Simulation summary

With DFT (r2SCAN), we obtain for CsMo2Cl7 (space group P21/m) a volumetric mass density of 3.44 g/cm3 and a cohesion energy of 3.57 eV/atom.
With r²SCAN+U, we obtain for BaSrMn2O6 (space group Fm-3m) a volumetric mass density of 6.23 g/cm3 and a ΔE vs. competing phases of 104 meV/atom.
With DFT (r2SCAN), we obtain for Nd2Cd4Sb2As3 (space group R-3m) a volumetric mass density of 6.43 g/cm3, a ΔE vs. competing phases of 53 meV/atom and a Fermi-level density of states of 0.20 per eV per atom.
Calculations on AuCu3-type GdSn3 with DFT-PBE yield a volumetric mass density of 8.04 g/cm3, a ΔE vs. competing phases of -6 meV/atom, a cohesion energy of 3.78 eV/atom and a Fermi-level density of states of 0.77 per eV per atom.
Calculations on CsNi(CN)2Cl (space group I4/mmm) with DFT (r2SCAN) yield a volumetric mass density of 3.33 g/cm3, a ΔE vs. competing phases of 149 meV/atom and a cohesion energy of 4.99 eV/atom.
With DFT-PBE, we obtain for Fe2O3 (space group C2/m) a volumetric mass density of 4.84 g/cm3, a ΔE vs. competing phases of 14 meV/atom and a cohesion energy of 5.11 eV/atom. In experiments on Fe2O3 (R-3c), the cohesive energy is 2404.3 kJ/mol (298.15 K, atomisation enthalpy at 298 K). In experiments on Fe2O3 (α, R-3c), the density is 5.24 g/cm³ (mineral).
Calculations on paraelectric hexagonal YMnO3 (space group P63/mmc) with DFT (r2SCAN) yield a volumetric mass density of 5.13 g/cm3, a ΔE vs. competing phases of 22 meV/atom and a cohesion energy of 6.19 eV/atom. Experiment gives YMnO3 (hexagonal, P63cm) a density of 5.14 g/cm³ (single crystal).
With DFT (r2SCAN), we obtain for orthorhombic Cu2ZnSiS4 a volumetric mass density of 4.04 g/cm3, a ΔE vs. competing phases of -15 meV/atom and a cohesion energy of 3.90 eV/atom. Measurements on it find a density of 3.97 g/cm³ (orthorhombic wurtz-stannite, calculated from X-ray cell).
With r²SCAN+D4, we obtain for CNSBr (space group P21) a volumetric mass density of 2.48 g/cm3.
With DFT (r2SCAN), we obtain for CdScInS4 (space group Imma) a volumetric mass density of 4.15 g/cm3, a ΔE vs. competing phases of 20 meV/atom and a cohesion energy of 4.06 eV/atom.
With DFT-PBE, we obtain for CaZn2Ge2 (space group I4/mmm) a volumetric mass density of 5.27 g/cm3, a ΔE vs. competing phases of 12 meV/atom, a cohesion energy of 2.63 eV/atom and a Fermi-level density of states of 0.40 per eV per atom.
With r²SCAN+rVV10, we obtain for InI (space group Cmcm) a volumetric mass density of 5.58 g/cm3 and a cohesion energy of 2.57 eV/atom. Experiment gives it a density of 5.32 g/cm³ (orthorhombic, 298 K) and a cohesive energy of 2.35 eV per atom.